{"formula": "the aqueous oxidation of the Si-Si bond of SiF-Si at a corner of a ten-atom cage cut from silicon and capped with H, as on a (111) face (a cluster model of silicon) by H2O2 with HCl", "case": "3 further explicit waters, etchant at 1 mol/L, its parts already together, multistep oxidation", "xc": "PBE0-D3(BJ)/SMD//B3LYP-D4", "remark": "this method missed its lab check", "reactant-complex free energy at 25 °C, referenced to the free reactants [kJ/mol]": 29.4, "G_rel of the intermediate (adduct, 25 °C, separated reactants as reference) [kJ/mol]": 91.9, "G_rel of TS2 (Si–O formation + Si–Si scission + O–O scission + H transfer, 25 °C, zero at isolated reactants) [kJ/mol]": 91.4, "Gibbs free energy of the product complex relative to the separated reactants at 25 °C [kJ/mol]": -458.0}
{"formula": "HF2⁻-induced splitting of the Ti–O bond in a water-solvated titanium silicate cluster (TiF3-OSi(OH)3)", "case": "3 further explicit waters, etchant at 1 mol/L, a path on which the metal first binds the new group", "xc": "ωB97M-V/SMD//B3LYP-D4", "remark": "this method missed its lab check; includes the metal's uptake of water; the metal may hold too few waters; forms with a further bridge, which can be much lower, were left out", "reactant-complex free energy at 25 °C, referenced to the free reactants [kJ/mol]": -57.9, "ΔG‡(TS1) vs. separated reactants (Ti–F formation + H transfer, 25 °C) [kJ/mol]": -22.0, "free energy of intermediate 1 (bond not yet cleaved, new ligand other than water bound to the metal) at 25 °C with respect to the separated reactants [kJ/mol]": -75.8, "Gibbs free energy change ΔG on going from the separated reactants to the second TS (Ti–F bond formation) at 25 °C [kJ/mol]": -43.0, "Gibbs free energy change at 25 °C from the separated reactants to the second intermediate, with the bond intact and a new non-water ligand on the metal center [kJ/mol]": -70.6, "third-intermediate free energy relative to infinitely separated reactants (non-water ligand added to the metal, bond still intact, T = 25 °C) [kJ/mol]": -91.2}
{"formula": "aqueous oxidation of the Si-Ge bond of Si(OH)2-Ge on an edge of a ten-atom cage cut from silicon and capped with H, as on a (100) face, with Si elsewhere (a cluster model of SiGe) by H2O2", "case": "3 further explicit waters, etchant at 1 mol/L, multistep oxidation", "xc": "r2SCAN-D4/SMD//B3LYP-D4", "remark": "this method missed its lab check", "reactant-complex free energy at 25 °C, referenced to the free reactants [kJ/mol]": 8.5, "ΔG for forming the first intermediate, an adduct, from the separate reactants at 25 °C [kJ/mol]": 42.8, "G_rel of the 2nd TS (2 H transfers, T = 25 °C, zero at isolated reactants) [kJ/mol]": 51.5, "Gibbs free energy of the second intermediate (adduct) relative to the separated reactants at 25 °C [kJ/mol]": 43.4, "Gibbs energy of the third transition state relative to the separated reactants (Ge-O forms, Si-Ge breaks, O-O breaks and 3 H transfers, 25 °C) [kJ/mol]": 35.8, "Gibbs free energy of the product complex relative to the separated reactants at 25 °C [kJ/mol]": -431.8}
{"formula": "Ti–O bond cleavage in Ti(OH)3-OTi(OH)3 (a cluster model of TiO2) by HF in aqueous solution", "case": "3 further explicit waters, etchant at 1 mol/L, a path on which the metal first binds the new group", "xc": "PBE0-D3(BJ)/SMD//B3LYP-D4", "remark": "this method missed its lab check; includes the metal's uptake of water; the metal may hold too few waters; forms with a further bridge, which can be much lower, were left out", "reactant-complex free energy at 25 °C, referenced to the free reactants [kJ/mol]": 1.1, "ΔG‡(TS1) vs. separated reactants (Ti–F formation + H transfer, 25 °C) [kJ/mol]": 16.6, "ΔG(INT) relative to isolated reactants (bond unbroken, new metal-bound group other than H₂O, T = 25 °C) [kJ/mol]": -26.0, "Gibbs energy at 25 °C of the second transition state, where the titanium–oxygen bond breaks, referenced to infinitely separated reactants [kJ/mol]": 27.2, "Gibbs free energy of the product complex relative to the separated reactants at 25 °C [kJ/mol]": 14.6}
{"formula": "H3O⁺-promoted hydrolysis in water of the Ga-O bond in Ga(OH)2(H2O)-OSi(OH)3, a cluster model of gallium silicate", "case": "3 further explicit waters, etchant at 1 mol/L, hydrolysis", "xc": "ωB97M-V/C-PCM//B3LYP-D4", "remark": "this method missed its lab check; includes the metal's uptake of water; the metal may hold too few waters; forms with a further bridge, which can be much lower, were left out", "reactant-complex free energy at 25 °C, referenced to the free reactants [kJ/mol]": -27.8, "Gibbs free energy of the product complex relative to the separated reactants at 25 °C [kJ/mol]": 10.0}
{"formula": "aqueous Si-Si bond oxidation by H2O2 with added HF in the SiH(SiH3)F-SiH3 cluster used to model silicon", "case": "3 further explicit waters, etchant at 1 mol/L, its parts already together, multistep oxidation", "xc": "r2SCAN-D4/SMD//B3LYP-D4", "remark": "this method missed its lab check; a structure keeps a stray imaginary mode", "reactant-complex free energy at 25 °C, referenced to the free reactants [kJ/mol]": 21.7}
{"formula": "NH4⁺-assisted cleavage by F⁻ of the Si–N bond in a Si(CH3)(NH2)2-NHSiH3 cluster representing SiCN in water", "case": "3 further explicit waters, etchant at 1 mol/L, its parts already together, associative path", "xc": "PBE0-D3(BJ)/SMD//B3LYP-D4", "remark": "this method missed its lab check", "reactant-complex free energy at 25 °C, referenced to the free reactants [kJ/mol]": 8.4, "ΔG‡(TS1) vs. separated reactants (Si–F formation, 25 °C) [kJ/mol]": 42.9, "ΔG for forming the first intermediate, an adduct, from the separate reactants at 25 °C [kJ/mol]": -6.1, "Gibbs free energy of the second intermediate (adduct) relative to the separated reactants at 25 °C [kJ/mol]": 52.6, "relative Gibbs energy of the third transition state (hydrogen transfer, 25 °C, separated reactants = 0) [kJ/mol]": 47.7, "Gibbs energy ΔG at 25 °C of the third intermediate (an adduct) referenced to infinitely separated reactants [kJ/mol]": 26.8}
{"formula": "the aqueous cleavage of the Si-O bond of Si(OH)2F-OSi(OH)3 (a cluster model of SiO2) by HF2⁻ with NH4⁺", "case": "3 further explicit waters, etchant at 1 mol/L, its parts already together, associative path", "xc": "ωB97M-V/SMD//B3LYP-D4", "remark": "this method missed its lab check", "reactant-complex free energy at 25 °C, referenced to the free reactants [kJ/mol]": 6.0}